Calculated properties

1. tetragonal ordered Sn$_{0.5}$Ge$_{0.5}$C [#115]: AFQMC crystal binding energy relative to isolated atoms 5.086 eV atom⁻¹
2. B8 aluminium phosphide, point defect Sn$_{P}$, site fraction 1/18: PBEsol mean density of states in a window of roughly ±0.4 eV centred on E$_{F}$ 0.186 states/eV per atom
3. orthorhombic BaHg$_{2}$ [#74], point defect Zn$_{Hg}$, site fraction 1/16: PBEsol mean density of states in a window of roughly ±0.4 eV centred on E$_{F}$ 0.698 states/eV per atom
4. NiPtS2 [I4122]: r2SCAN mean density of states in a window of roughly ±0.4 eV centred on E$_{F}$ 0.363 states/eV per atom, PtS–NiS mixing energy (P42/mmc endmembers as reference) 13.37 meV/atom
5. tetragonal ordered In$_{0.125}$Ga$_{0.75}$Al$_{0.125}$N [#115], point defect Al$_{Ga}^{0}$ (site 1 of 2), pure-element reservoirs, 32-atom supercell: HSE06 (remark: doubtful: it includes the strain energy of another functional's geometry) formation energy -1.84 eV
6. orthorhombic trichromium dicarbide [#63], point defect Sb$_{Cr}$ (site 1 of 2), site fraction 1/18: AM05 (remark: doubtful: it includes the strain energy of another functional's geometry) substitution energy 6.11 eV
7. tetragonal Sr$_{3}$Nb$_{2}$O$_{7}$ [#139], vanadium-for-Nb substitution, site fraction 1/4: HSE06 mean density of states in a window of roughly ±0.4 eV centred on E$_{F}$ 0.096 states/eV per atom, spin polarization near the Fermi level -13.20 %, total spin moment m$_{s}$ of the cell 3.167 μB, largest local magnetic moment (spin contribution) 2.136 μB
8. rhombohedral Cs$_{4}$BeP$_{2}$ (11-20) [#166], 14.9 Å slab: r2SCAN surface energy σ 0.27 J m⁻²
9. Ga3Al2As3Sb2 [Cm], (010) surface, 8.3 Å film: r²SCAN+rVV10 surface energy σ 0.78 J m⁻²
10. monoclinic NaAlSe$_{2}$ (0 1 0) [#15], 13.2 Å slab: HSE06 surface energy σ 0.11 J m⁻²
11. Y$_{3}$AlSe$_{2}$, thin film exposing the (001) face, slab thickness of about 13 Å, indexed in the ordered cell, Y atoms nearest the surface replaced with La: HSE06 (remark: doubtful) workfunction 2.33 eV
12. tetragonal SrPd$_{2}$InSn (1 0 0) [#129], 7.0 Å slab: HSE06 calculated energy gap 0.00 eV